r2SCAN+rVV10 run on bare β-Si3N4(0001), surface Si atom (bonded to 3 N, and to C of the adsorbate; 0.2 Å below the adsorbate-free surface's top heavy atom; one of 3 alike) beside reacted SiMe4 (split into C4H9Si (on Si) and 3 × H (on N)), coverage 0.67 per nm² (remark: the surface is metastable, as it has a lower form; other products may be lower) finished: shortest bond length Si-N = 1.70 Å, longest bond length Si-N = 1.82 Å, bond length Si-C (to the adsorbate) = 1.86 Å